DFT results

DFT (r2SCAN) run on Mg3BeSeTe3 (Amm2) finished: harmonic mean of the directional hole effective masses = 0.438 m0, Hill shear modulus = 18.21 GPa, Hill Young's modulus EH = 48.14 GPa, ν (Hill average) = 0.322, polycrystalline P-wave velocity = 4.215 km s⁻¹
GLLB-SC run on PbMgP2 (I-42d), +2.4% uniaxial strain along [001] finished: harmonic mean of the directional hole effective masses = 0.246 m0
DFT (r2SCAN) run on ZrLaNO2 (Imma) (remark: doubtful) finished: harmonic mean of the directional hole effective masses = 0.524 m0
DFT-PBEsol run on silver bichromate (C2/m) (remark: doubtful) finished: harmonic mean of the directional hole effective masses = 1.315 m0